Simulation summary

| crystal | functional | remark | reaction energy (each species adsorbed separately) [eV] |
|---|---|---|---|
| step in which adsorbed CH3OH and adsorbed O react to give adsorbed CH3O and adsorbed OH on Ru(10-11) | rev-vdW-DF2 | not checked against measurements | -0.36 |
| CH3C(CH2)(CH3)N* → CH3C(CH2)CH3* + N* on Mo(111) | RPBE//rev-vdW-DF2 | not checked against measurements | -0.64 |